Computed values

- Cr2O5V [No. 141]: DFT-HSE06 theoretical band gap 2.46 eV